{"compound": "Zn impurity at the Σ7 (321)[-111] symmetric tilt grain boundary of face-centered cubic Cu", "system": "solute on the most highly compressed Cu site, 0.96 nm² of boundary per solute atom", "method": "r²SCAN", "remark": "this method missed its lab check", "energy of the segregated solute minus that of the solute on a substitutional site in bulk Cu [eV]": -0.04}